Calculated properties

amorphous oxide with a metal composition of In:Ga:Zn = 1:3:6, Zn atom (neighbours O at 1.87 and 1.90 Å; nearest metal Zn at 2.90 Å; 1.74 Å from the defect) with the most spin in its sphere at an O vacancy (charge +1; the missing O was bonded to 1 Ga and 3 Zn; nearest metals Zn at 1.7 Å, Zn at 2.0 Å, Zn at 2.6 Å, Ga at 2.7 Å and Ga at 3.4 Å)
functional: LAK on r2SCAN geometries
remark: a learned potential made the glass; this form is never the stable one in HSE06
spin-up minus spin-down s-electron count in the atomic PAW sphere: 0.114 electrons
spin-up minus spin-down p occupancy of the atom's PAW sphere: 0.076 electrons
d contribution to the atomic spin moment inside the PAW sphere: -0.003 electrons

non-crystalline Ga2O3, H atom (neighbours Ga at 1.59 Å (which has 3 O), Ga at 2.02 Å (4 O); nearest O at 2.73 and 2.74 Å) at an O vacancy holding two H (charge +1; as one H on metal and a hydroxyl; the missing O was bonded to 3 Ga; nearest metals Ga at 1.9 Å, Ga at 1.9 Å, Ga at 2.5 Å, Ga at 3.3 Å and Ga at 3.5 Å)
functional: r2SCAN
remark: a learned potential made the glass; this form is never the stable one in HSE06
spin-up minus spin-down s-electron count in the atomic PAW sphere: 0.001 electrons

amorphous InGaZnO4 with a low mass density of 4.75 g cm⁻³, H atom (neighbours Ga at 1.64 Å (which has 3 O), In at 2.00 Å (4 O); nearest O at 2.61 and 2.70 Å) at an O vacancy holding two H (charge +1; as two H on metals; the missing O was bonded to 2 In and 1 Ga; nearest metals Ga at 1.7 Å, In at 2.0 Å, In at 2.4 Å, Ga at 3.3 Å and Zn at 3.9 Å)
functional: r2SCAN
remark: a learned potential made the glass; the structure isn't a minimum in HSE06; this form is never the stable one in HSE06
spin-up minus spin-down s-electron count in the atomic PAW sphere: 0.005 electrons

non-crystalline Ga-Zn oxide of metal composition Ga:Zn = 5:1, O atom (neighbours Ga at 1.89 Å (which has 4 O), Ga at 1.89 Å (4 O), Ga at 1.90 Å (4 O); 2.45 Å from the defect) at an O vacancy (charge +1; the missing O was bonded to 3 Ga; nearest metals Ga at 1.8 Å, Ga at 2.0 Å, Ga at 2.3 Å, Ga at 3.2 Å and Ga at 3.7 Å)
functional: r2SCAN
remark: a learned potential made the glass; this form is never the stable one in HSE06
spin-up minus spin-down s-electron count in the atomic PAW sphere: 0.009 electrons
spin-up minus spin-down p occupancy of the atom's PAW sphere: 0.047 electrons

amorphous oxide with a metal composition of In:Ga:Zn = 1:3:2, In atom (neighbours O at 2.05, 2.07, 2.14, 2.15 and 2.40 Å; nearest metal In at 3.35 Å; 4.3 Å from the defect) at an O vacancy (charge +1; the missing O was bonded to 2 Ga and 1 Zn; nearest metals Ga at 1.7 Å, Ga at 1.8 Å, Zn at 2.0 Å, Ga at 2.7 Å and Zn at 3.4 Å)
functional: HSE06 on r2SCAN geometries
remark: a learned potential made the glass; this form is never the stable one in HSE06
spin-up minus spin-down s-electron count in the atomic PAW sphere: 0.002 electrons
spin-up minus spin-down p occupancy of the atom's PAW sphere: 0.001 electrons
d contribution to the atomic spin moment inside the PAW sphere: 0.000 electrons

amorphous oxide with a metal composition of In:Ga:Zn = 1:4:1, In atom (neighbours O at 2.01, 2.08, 2.10, 2.10 and 2.24 Å; nearest metal Ga at 3.00 Å; 3.69 Å from the defect) at an O vacancy (charge +1; the missing O was bonded to 2 Ga; nearest metals Ga at 1.9 Å, Ga at 2.4 Å, Zn at 2.7 Å, Ga at 2.9 Å and Zn at 3.0 Å)
functional: LAK on r2SCAN geometries
remark: a learned potential made the glass; this form is never the stable one in HSE06
spin-up minus spin-down s-electron count in the atomic PAW sphere: 0.002 electrons
spin-up minus spin-down p occupancy of the atom's PAW sphere: -0.001 electrons
d contribution to the atomic spin moment inside the PAW sphere: 0.000 electrons

amorphous oxide with a metal composition of In:Ga:Zn = 3:1:2, O atom (neighbours Zn at 1.93 Å (which has 5 O), Zn at 1.97 Å (4 O), In at 2.13 Å (5 O), In at 2.17 Å (6 O); 2.39 Å from the defect) at interstitial H (charge 0; as H on metal; nearest metals Zn at 1.7 Å, In at 1.9 Å, In at 2.8 Å, Zn at 2.9 Å and Zn at 3.0 Å)
functional: r2SCAN
remark: a learned potential made the glass; the structure isn't a minimum in HSE06; this form is never the stable one in HSE06
spin-up minus spin-down s-electron count in the atomic PAW sphere: 0.003 electrons
spin-up minus spin-down p occupancy of the atom's PAW sphere: 0.110 electrons

amorphous oxide with a metal composition of In:Ga:Zn = 3:1:1, In atom (neighbours O at 2.06, 2.07, 2.13, 2.14 and 2.24 Å; nearest metal In at 3.18 Å; 4.23 Å from the defect) at an O vacancy (charge +1; the missing O was bonded to 2 In and 1 Zn; nearest metals In at 1.5 Å, In at 2.5 Å, Zn at 2.7 Å, Ga at 3.2 Å and In at 3.5 Å)
functional: HSE06 on r2SCAN geometries
remark: a learned potential made the glass; this form is never the stable one in HSE06
spin-up minus spin-down s-electron count in the atomic PAW sphere: 0.001 electrons
spin-up minus spin-down p occupancy of the atom's PAW sphere: 0.000 electrons
d contribution to the atomic spin moment inside the PAW sphere: 0.000 electrons

amorphous oxide with a metal composition of In:Ga:Zn = 2:1:1, Zn atom (neighbours O at 1.92, 1.93 and 2.19 Å; H at 1.63 and 1.68 Å; nearest metal Zn at 2.80 Å; 1.63 Å from the defect) at an O vacancy holding two H (charge +1; as two H on metals; the missing O was bonded to 1 In, 1 Ga and 1 Zn; nearest metals Zn at 1.7 Å, Ga at 2.0 Å, In at 2.3 Å, Ga at 2.8 Å and Zn at 3.6 Å)
functional: LAK on r2SCAN geometries
remark: a learned potential made the glass; the structure isn't a minimum in HSE06; this form is never the stable one in HSE06
spin-up minus spin-down s-electron count in the atomic PAW sphere: -0.010 electrons
spin-up minus spin-down p occupancy of the atom's PAW sphere: 0.002 electrons
d contribution to the atomic spin moment inside the PAW sphere: 0.089 electrons

amorphous oxide with a metal composition of In:Ga:Zn = 1:1:2, Zn atom (neighbours O at 1.87, 1.90 and 1.93 Å; nearest metal Ga at 2.86 Å; 1.94 Å from the defect) at an O vacancy (charge +1; the missing O was bonded to 2 In and 2 Zn; nearest metals Zn at 1.9 Å, In at 2.0 Å, In at 2.5 Å, Zn at 3.0 Å and Ga at 3.4 Å)
functional: r2SCAN
remark: a learned potential made the glass; this form is never the stable one in HSE06
spin-up minus spin-down s-electron count in the atomic PAW sphere: 0.006 electrons
spin-up minus spin-down p occupancy of the atom's PAW sphere: 0.023 electrons
d contribution to the atomic spin moment inside the PAW sphere: 0.014 electrons